First-principles data

At the r2SCAN+SOC level, the (110) surface of Pt5Au (P4/mmm) (5.9 Å film) shows an electron work function of 5.57 eV. At the BEEF-vdW level, the (100) surface plane of HfS (I4_1md) (thickness t = 11.8 Å) (remark: doubtful: it includes the strain energy of another functional's geometry) shows a surface energy σ of 1.64 J m⁻².